Relaxed structures from a DFT study of interstitial O near the interface of Al2O3 on cation-terminated In0.5Ga0.5As(001)

They can include metastable forms and reference structures, such as a clean host or a free molecule. Learned potentials proposed many of the starting structures, and made any amorphous part.

A periodic cell (Al116As96Ga56H4In56O197, charge -2), relaxed in HSE06:
525
Lattice="11.849 11.7451 0 -11.849 11.7451 0 0.4268 0.5867 31.418" pbc="T T T"
In -5.338 5.645 0.034
In -5.34 17.4 0.033
Ga -2.763 3.129 0.075
O -3.991 10.573 0.133
O 7.88 10.593 0.127
In -11.342 11.843 0.091
In 0.508 11.837 0.107
Ga -2.77 14.879 0.075
Ga 2.688 3.326 0.247
Ga 2.694 15.05 0.235
In -0.428 6.624 0.28
In -0.449 18.373 0.279
In -5.716 11.806 0.458
In 6.142 11.79 0.469
Ga -2.887 9.259 0.848
Ga 8.971 9.273 0.849
Ga -8.918 9.159 0.852
Ga 2.935 9.16 0.857
As 4.402 4.748 1.522
As 4.404 16.49 1.524
As -1.58 4.703 1.641
As -4.222 13.565 1.636
As -1.604 16.472 1.638
As 7.663 13.544 1.651
As -4.314 7.452 1.766
As 1.545 7.481 1.838
As -10.148 13.419 1.825
As 1.73 13.412 1.827
As -4.304 19.212 1.753
As 1.553 19.21 1.822
As -1.296 10.752 1.87
As 10.563 10.773 1.878
As -7.412 10.624 2.012
As 4.44 10.625 2.022
In 0.064 3.223 3.117
In 0.072 14.986 3.065
In 5.954 15.01 3.071
In -5.853 15.097 3.123
Ga -2.935 6.059 3.247
Ga 3.12 6.094 3.192
Ga -2.833 12.114 3.179
Ga 9.038 12.104 3.233
Ga 3.109 17.824 3.208
In -5.831 8.971 3.298
In 6.011 8.954 3.288
Ga -3.011 17.777 3.28
In 0.1 20.861 3.317
In 0.12 9.151 3.351
Ga -8.826 12.1 3.402
Ga 3.01 12.071 3.434
As 1.708 4.629 4.632
As -4.186 10.533 4.628
As 7.655 10.529 4.629
As -1.511 13.585 4.588
As 1.703 16.363 4.638
As -1.514 1.84 4.713
As -4.307 4.621 4.695
As -7.494 7.596 4.737
As -1.523 7.561 4.655
As 4.363 7.583 4.743
As 4.501 13.547 4.702
As -7.366 13.566 4.689
As -1.541 19.324 4.651
As -10.139 10.538 4.797
As -4.186 16.259 4.772
As 1.662 10.598 4.86
In 0.121 6.129 6.113
In 6.058 6.074 6.082
Ga -2.882 9.018 6.135
Ga 8.984 9.063 6.145
In -5.836 11.973 6.098
In 6.056 11.988 6.128
In 0.124 17.905 6.094
In 0.068 0.308 6.159
Ga -2.903 3.225 6.197
Ga 3.071 3.216 6.169
In -5.85 6.137 6.172
Ga 3.038 9.093 6.212
Ga 3.099 14.96 6.172
Ga -8.793 9.079 6.261
In -0.055 12.177 6.267
Ga -2.534 14.631 6.561
As 1.693 1.747 7.632
As -1.495 4.691 7.62
As 4.417 4.704 7.624
As -4.271 7.612 7.633
As 1.677 7.591 7.645
As 7.577 7.618 7.602
As -1.499 10.421 7.574
As 4.456 10.548 7.637
As 10.335 10.551 7.616
As 1.787 13.491 7.625
As 7.609 13.463 7.65
As 4.419 16.438 7.65
As -7.39 10.543 7.659
As -4.399 13.465 7.655
O -1.383 13.484 7.66
As -1.467 16.569 7.663
As 1.679 19.334 7.653
Ga -2.517 12.348 8.773
In -0.026 14.827 8.989
In 0.088 3.211 9.098
Ga 3.055 6.138 9.089
Ga -2.859 6.165 9.083
In 0.062 9.042 9.104
In 6.014 9.069 9.101
Ga -8.778 12.024 9.095
Ga 3.092 12.027 9.09
Ga 8.983 12 9.111
In -5.887 14.981 9.129
In 6.009 14.952 9.101
Ga 3.038 17.866 9.137
Ga -2.876 17.956 9.093
In 0.068 20.819 9.088
In -5.773 9.129 9.183
As -10.179 10.548 10.546
As -4.089 10.609 10.493
As 1.656 10.561 10.536
As 1.631 16.38 10.51
As -4.228 4.694 10.555
As 1.674 4.695 10.568
As -1.516 7.59 10.608
As 4.425 7.585 10.576
As 7.617 10.526 10.581
As -7.431 13.475 10.603
As 4.429 13.494 10.589
As 10.356 13.473 10.58
As -4.219 16.44 10.556
As 4.436 19.339 10.566
As -1.498 19.36 10.603
As -1.479 13.504 10.724
Ga -2.856 3.235 12.015
Ga 3.035 3.22 12.01
Ga -2.952 9.066 12.016
Ga 3 9.057 11.963
In -5.732 11.978 11.962
In 6.059 12.048 12.025
Ga 3.02 14.997 11.987
In 0.123 17.861 12.04
Ga 3.02 20.786 11.98
In 0.094 6.144 12.077
In 6.055 6.144 12.059
In -5.805 6.154 12.066
Ga 8.971 9.053 12.052
In 0.097 11.98 12.111
In 11.947 11.999 12.06
Ga -2.87 14.992 12.073
As -7.437 10.524 13.351
As 4.4 10.517 13.362
As 1.652 1.811 13.497
As 4.422 4.665 13.489
As -1.545 10.469 13.513
As 10.325 10.508 13.512
As -4.249 13.541 13.5
As 1.675 13.559 13.498
As 7.635 13.553 13.497
As 4.421 16.408 13.487
As 1.664 19.379 13.543
As -1.482 4.648 13.552
As -4.196 7.571 13.593
As 1.667 7.646 13.552
As -1.478 16.427 13.56
As -4.197 19.33 13.586
Ga -8.764 12.013 14.758
Ga 3.086 12.021 14.772
Ga 3.059 6.126 14.936
In -5.863 9.138 14.875
In 5.986 9.141 14.882
Ga -2.859 12.042 14.891
Ga 8.995 12.047 14.909
Ga 3.06 17.87 14.936
In -5.879 14.94 14.997
In 5.977 14.95 14.991
In -0.029 20.742 15.044
In 0.087 3.223 15.093
Ga -2.83 6.062 15.076
In -0.042 8.996 15.054
In 0.088 14.97 15.077
Ga -2.819 17.826 15.083
As -10.249 10.706 16.22
As 1.597 10.706 16.222
As -4.399 10.761 16.309
As 7.449 10.765 16.312
As -7.338 13.229 16.34
As 4.527 13.233 16.342
As 4.506 7.575 16.383
As 4.504 19.322 16.381
As 1.767 4.708 16.491
As -1.478 13.357 16.487
As 10.374 13.356 16.503
As -4.21 16.291 16.528
As 7.639 16.284 16.537
As 1.768 16.449 16.488
As -1.454 7.441 16.684
As -1.449 19.205 16.685
Ga 2.9 9.059 17.412
Ga 2.902 20.805 17.413
Ga -3.091 9.109 17.495
Ga 8.762 9.117 17.499
Ga -8.771 14.662 17.637
Ga 3.081 14.662 17.636
In -5.436 6.451 17.792
In -5.43 18.197 17.793
In -11.427 12.254 18.009
In 0.416 12.262 18.001
Ga -2.978 14.58 18.003
Ga 8.87 14.58 18.013
O 1.542 7.999 18.17
O 1.543 19.745 18.171
In 0.489 6.196 18.292
In -5.75 12.143 18.268
In 6.1 12.148 18.276
In 0.5 17.939 18.29
O -4.461 8.156 18.397
O 7.389 8.162 18.396
O 1.631 2.13 18.596
O 1.633 13.875 18.595
O -3.994 13.247 18.93
O 7.856 13.245 18.936
H -2.214 3.718 19.042
O -7.503 15.083 18.956
O 4.346 15.083 18.958
H -2.215 15.462 19.035
O -9.009 10.022 19.098
O 2.842 10.02 19.097
O -3.078 10.156 19.123
O 8.77 10.161 19.126
O 3.396 6.023 19.523
O 3.393 17.767 19.526
Al 1.384 8.988 19.597
O -7.477 12.45 19.607
O 4.368 12.451 19.609
Al 1.384 20.732 19.599
O -6.098 10.251 19.682
O 5.753 10.256 19.682
O 0.741 4.635 19.765
Al 4.602 4.842 19.797
Al -4.608 9.297 19.756
Al 7.241 9.3 19.758
O 0.741 16.378 19.765
Al 4.6 16.587 19.799
O -5.76 17.581 19.79
O 6.087 17.581 19.79
O -0.308 9.351 19.856
O -0.183 11.777 19.927
O 11.667 11.777 19.934
O -0.308 21.097 19.856
Al 1.18 2.971 20.076
Al -1.632 10.641 20.123
Al 10.218 10.642 20.127
Al -7.778 10.793 20.145
Al 4.07 10.793 20.146
Al 1.181 14.715 20.075
O -0.033 6.969 20.474
O -0.029 18.715 20.473
Al -7.441 13.999 20.577
Al 4.406 13.999 20.58
Al -3.804 13.229 20.746
O -0.348 2.508 20.832
Al 8.044 13.229 20.752
O -0.347 14.251 20.833
O -5.541 13.962 20.904
O 6.306 13.961 20.907
Al 3.128 6.816 21.001
O 2.301 8.326 20.956
Al 3.127 18.561 21.004
O 2.304 20.072 20.957
O 2.629 2.941 21.094
O -2.243 12.239 21.11
O 9.605 12.24 21.115
O 2.629 14.686 21.095
Al 0.486 5.523 21.246
O -4.623 8.211 21.195
O 7.227 8.212 21.195
Al 0.487 17.268 21.246
Al -0.805 8.348 21.341
Al -0.803 20.093 21.342
Al -5.62 6.715 21.356
Al 6.23 6.715 21.356
O -2.224 9.54 21.408
O -7.064 15.775 21.383
O 4.785 15.774 21.385
O -2.223 21.284 21.409
O -3.244 14.846 21.503
O 8.603 14.847 21.506
Al -0.388 12.583 21.608
Al 11.46 12.587 21.614
O -8.624 10.633 21.802
O 3.223 10.632 21.8
Al -1.518 3.288 21.949
O -4.465 11.943 21.923
O 7.383 11.942 21.926
Al -5.101 15.439 21.911
Al 6.744 15.439 21.914
O 2.151 5.667 21.994
O 4.585 6.933 21.984
Al -1.517 15.032 21.951
O 2.15 17.412 21.996
O 4.585 18.677 21.986
O -0.859 4.916 22.235
O -7.505 12.953 22.175
O 4.342 12.952 22.177
O -0.859 16.66 22.233
Al 3.101 4.09 22.436
O -10.569 12.677 22.385
O 1.279 12.677 22.384
Al 3.099 15.835 22.439
O -4.883 17.189 22.355
O 6.964 17.189 22.356
O -1.919 7.396 22.47
Al -3.32 8.555 22.489
O 0.377 9.047 22.529
Al 2.192 9.259 22.469
O -1.917 19.14 22.471
Al -3.319 20.299 22.489
O 0.378 20.794 22.529
Al 2.194 21.005 22.471
Al -5.825 12.845 22.608
Al 6.022 12.845 22.61
Al -2.825 11.495 22.795
Al 9.023 11.496 22.799
Al -8.941 12.123 22.814
Al 2.905 12.121 22.816
O -0.94 11.438 23.001
O 10.908 11.439 23.007
O -0.807 2.337 23.266
O -0.808 14.086 23.272
O -5.282 14.444 23.357
O 6.564 14.444 23.359
Al -1.539 6.037 23.492
Al -1.536 17.78 23.492
O 1.639 3.751 23.608
O 2.919 8.108 23.627
O 1.639 15.495 23.611
O 2.92 19.852 23.629
O 4.188 4.763 23.696
O -3.263 9.966 23.655
O 8.586 9.965 23.656
O 4.188 16.508 23.698
Al 1.063 2.068 23.785
Al 3.838 6.567 23.799
O -4.211 7.693 23.831
Al -0.007 10.227 23.809
Al 1.059 13.812 23.786
Al 3.84 18.312 23.803
O -4.211 19.437 23.83
Al -0.006 21.972 23.81
Al -4.541 5.994 24.043
O -2.957 12.898 23.952
O 8.889 12.901 23.952
Al -4.536 17.737 24.041
O 1.824 10.332 24.064
O 1.824 22.076 24.065
O -2.868 5.186 24.246
O -2.865 16.929 24.246
O -0.068 6.364 24.442
O -5.633 12.209 24.375
O 6.215 12.21 24.377
O -9.02 13.035 24.357
O 2.827 13.033 24.359
O -0.066 18.107 24.443
Al -4.463 13.515 24.584
Al 7.383 13.517 24.587
Al 1.213 5.113 24.723
O 5.307 6.822 24.731
Al 1.214 16.857 24.726
O 5.31 18.568 24.733
Al -1.51 13.443 24.923
Al 10.341 13.442 24.918
Al -3.642 8.949 25.087
Al 8.207 8.948 25.087
Al 2.43 8.978 25.088
Al 2.43 20.723 25.09
O 0.272 1.463 25.234
O 2.655 5.95 25.241
O -0.793 9.567 25.232
O 0.27 13.205 25.236
Al -6.784 16.417 25.243
Al 5.065 16.411 25.244
O -5.024 16.543 25.244
O 6.824 16.541 25.244
O 2.657 17.694 25.245
O -0.793 21.31 25.233
O -5.463 9.558 25.393
O 6.385 9.558 25.389
O -2.342 7.576 25.55
O -2.342 19.321 25.55
Al -3.288 4.153 25.723
Al -0.419 7.776 25.704
Al -3.287 15.898 25.726
Al -0.419 19.52 25.705
O -1.581 3.375 25.802
O -1.58 15.12 25.809
Al -6.422 8.171 25.893
Al 5.425 8.172 25.888
Al -5.728 11.241 25.862
Al 6.121 11.239 25.862
Al -8.122 13.225 25.881
Al 3.726 13.22 25.883
O -3.973 14.269 26.034
O 7.874 14.271 26.038
O -7.203 14.794 25.964
O 4.647 14.788 25.964
O 1.273 8.32 26.206
O 3.755 8.764 26.206
O 1.274 20.063 26.208
O 3.755 20.509 26.208
O 1.062 4.316 26.305
O -2.069 12.261 26.298
O 9.782 12.26 26.292
O 1.063 16.059 26.309
O -7.231 11.831 26.537
O 4.617 11.826 26.538
O -3.224 9.714 26.675
O 8.623 9.716 26.674
Al -1.532 10.518 26.69
Al 10.317 10.519 26.688
Al 0.775 1.058 26.835
Al 0.774 12.801 26.837
O 4.546 5.379 26.896
O 4.548 17.119 26.898
Al 2.642 5.118 27.011
Al 2.643 16.861 27.016
Al -0.393 3.673 27.099
O -0.687 6.577 27.055
Al -2.45 6.668 27.055
O -5.254 7.482 27.078
O 6.591 7.488 27.078
O 0.281 11.184 27.057
O -9.422 13.243 27.118
O 2.426 13.238 27.12
Al -0.392 15.417 27.106
O -0.687 18.321 27.055
Al -2.45 18.415 27.056
O 0.284 22.931 27.055
O -4.862 12.066 27.214
O 6.987 12.066 27.214
O -3.124 5.072 27.255
O -3.128 16.821 27.256
Al -3.362 13.062 27.39
Al 8.489 13.059 27.384
Al 2.632 8.104 27.589
Al 2.631 19.847 27.59
Al -6.982 15.431 27.733
Al 4.869 15.424 27.733
O -0.266 2.071 27.87
O -0.266 13.814 27.875
O 1.944 6.465 27.973
Al -4.193 8.861 28.02
Al 7.652 8.864 28.02
O 1.943 18.209 27.977
Al 5.611 6.357 28.126
Al 5.614 18.095 28.125
O 3.12 3.825 28.2
O -0.996 9.464 28.198
O 3.122 15.565 28.2
O -0.998 21.214 28.195
Al 0.288 6.216 28.45
O 4.189 7.576 28.401
O -5.768 9.71 28.427
O 6.076 9.722 28.425
Al -6.402 12.137 28.353
Al 5.448 12.127 28.357
O 4.19 19.316 28.399
O -2.965 7.488 28.459
O -6.917 13.86 28.465
O 4.933 13.853 28.463
O 8.721 14.45 28.517
O -3.15 14.454 28.517
O -5.597 16.396 28.479
O 6.259 16.387 28.477
Al 0.285 17.961 28.453
O -2.966 19.239 28.457
Al 0.409 10.404 28.6
Al 0.407 22.153 28.599
O -0.067 4.503 28.687
O 2.002 9.533 28.674
Al -3.861 16.008 28.727
Al 7.996 16.001 28.725
O -0.066 16.248 28.692
O 2.001 21.279 28.673
Al -8.745 13.713 28.756
Al 3.105 13.707 28.757
O -2.572 12.111 28.863
O 9.278 12.105 28.851
O -8.106 11.914 29.134
O 3.744 11.91 29.137
Al -1.171 13.098 29.26
Al 10.668 13.107 29.251
Al -1.836 8.492 29.447
Al -6.629 8.573 29.42
Al 5.22 8.58 29.419
Al -1.838 20.245 29.445
O -3.374 9.545 29.479
O 8.468 9.546 29.482
O -5.651 7.122 29.749
O 6.202 7.133 29.744
O -0.374 7.208 29.675
O -0.023 11.739 29.728
O -0.383 18.958 29.672
O -0.03 23.491 29.723
Al -8.789 10.485 29.754
Al 3.059 10.483 29.759
Al -3.751 11.191 29.79
Al 8.102 11.195 29.786
O -5.314 12.039 29.83
O 6.539 12.043 29.836
O 1.732 2.126 29.903
O 1.736 13.868 29.906
Al 0.662 3.536 30.025
Al 0.662 15.277 30.03
O -3.535 4.769 30.441
O -3.539 16.526 30.438
O -0.942 2.674 30.547
O -0.942 14.416 30.548
O -7.644 9.386 30.572
O 4.207 9.387 30.576
H -7.715 14.987 30.681
H 4.157 14.999 30.665
O 1.512 4.644 31.066
O 1.522 16.381 31.067
O -1.416 8.788 31.174
O -9.676 10.779 31.237
O 2.175 10.776 31.242
O -1.399 20.565 31.166
